First-principles data

| crystal | space group | theory | calculated minimum direct energy gap [eV] | mass per unit volume [g/cm3] | E_hull (compound itself excluded from the hull) [meV per atom] | experimental value |
|---|---|---|---|---|---|---|
| ZnSO4 | I-4 | HSE06 | 7.09 | 2.82 | -66 | ZnSO4 (Pnma): density = 3.8 g/cm³ |